{"compound": "NbO6SnSr2", "space_group": "#123", "system": "at 6 GPa", "method": "PBEsol+SOC", "theoretical Eg [eV]": 0.00}
{"compound": "MoO6W", "space_group": "#103", "method": "SevenNet-0 (machine-learned potential)", "lowest optical-branch frequency at the BZ center (negative for an imaginary mode) [cm⁻¹]": -59.41}
{"compound": "Ge2NiPd", "space_group": "#31", "system": "+1.2% (001) biaxial strain", "method": "GGA-PBE", "DOS near EF (about ±0.2 eV) [states/eV per atom]": 0.297, "elastic strain energy [meV atom⁻¹]": 2.315, "mean in-plane stress (negative in compression) [GPa]": 2.030}
{"compound": "AgCo2Sn", "space_group": "#216", "method": "RPBE", "V/N [Å3/atom]": 15.7}
{"compound": "AsPSiZn", "space_group": "#156", "method": "PET-OMAD-S (machine-learned potential)", "remark": "without LO-TO splitting", "ω_max(Γ) [cm⁻¹]": 510}
{"compound": "Ni5Pd2", "space_group": "#12", "system": "spin-restricted", "method": "GGA-PBEsol", "V/N [Å3/atom]": 11.6}
{"compound": "AgGaSeTe", "space_group": "#9", "system": "+2.4% (001) biaxial strain", "method": "GGA-PBE", "remark": "doubtful: the gap is so narrow that the bands may be inverted", "direction-averaged hole mass mh (harmonic mean) [mₑ]": 0.090}
{"compound": "GaO3Sc", "space_group": "#161", "system": "-3% uniaxial deformation along [0001], cell otherwise fixed", "method": "GW (G₀W₀@PBE)", "theoretical lowest direct bandgap [eV]": 5.890}